With LAK on r2SCAN geometries, we obtain for ZnSe (F-43m) with Ga replacing 1.56% of the Zn atoms (3.4×10²⁰ cm⁻³) (periodically repeated neutral dopants, lattice constants fixed at the undoped r2SCAN values, no SOC) (remark: not checked against measurements; its carriers are neither clearly free nor bound) a spin magnetic moment per dopant atom of 0.78 μB, a local magnetic moment of Ga of 0.22 μB and a magnetic moment μNN on the neighbors of Ga of 0.22 μB. With LAK on r2SCAN geometries, we obtain for V-doped SiGe (F-43m, 3.7×10²⁰ cm⁻³, 1.56% of Si sites substituted) (atomically ordered alloy, neutral dopants on a regular lattice, r2SCAN cell of the dopant-free crystal, SOC off) (remark: not checked against measurements) a spin magnetic moment per dopant atom of 2.48 μB, a local magnetic moment of V of 2.11 μB and a magnetic moment μNN on the neighbors of V of -0.15 μB.